Simulation summary

Formula	Symmetry	Functional	Formation energy per atom [eV atom⁻¹]
Au4 Ba1 Sr8	C2/m	r2SCAN	-0.5
Mn4 Pt1 Rh3	R-3m	r2SCAN	-0.5